Calculated properties

clean Ta(110), surface Ta atom (bonded to H and 10 Ta, and to C of the adsorbate; 0.1 Å above the adsorbate-free surface's top heavy atom; one of 5 alike) beside reacted AlMe3 (split into C2H5Al (on Ta), H (on Ta) and CH3 (on Ta)), coverage 0.81 per nm² by PBEsol ΔSCF on r2SCAN+rVV10 geometries (remark: its lab check passed, but had no case like this; other products may be lower) → BE(Ta 4f7/2) relative to the Fermi edge with single-line experimental calibration 22.00 eV, tantalum 4f7/2 core-electron binding energy shift (ΔCEBE) from the same level in the substrate 0.44 eV